Calculated properties

Formula, Theory, net magnetic moment μ [μB/atom]
antiperovskite Cr₃SnN, r2SCAN+SOC, 0.00